DFT results

HSE06 run on N dangling bond (backed by two Si) with added F near the interface of Si3N4 on the polar faces of Al0.25Ga0.75N, interface 2 between Al0.25Ga0.75N (N face, (000-1)) and amorphous Si3N4, 4.6 Å into the Si3N4 (remark: one site in one model; a lower structure may be missing; the passivant doesn't stay bonded at the defect; the defect moves or rebonds away from this site; a nearby site is lower; a lower state of another sort isn't counted; this method missed its lab check) finished: thermodynamic charge transition level ε(0/-1) referenced to the Al0.25Ga0.75N valence band maximum = 1.99 eV